| Crystal | Symmetry | Method | G_VRH [GPa] | Young's modulus E in the Hill approximation [GPa] | Highest phonon frequency at q = 0 for the cell used in the calculation [cm-1] | Excess enthalpy over a mechanical mixture of P63mc SiGe and P63mc SnGe [meV per atom] |
|---|---|---|---|---|---|---|
| Ge3Si2Sn | Cmc21 | GFN1-xTB (tight binding) | 32.82 | 86.01 | 351.5 | -45.70 |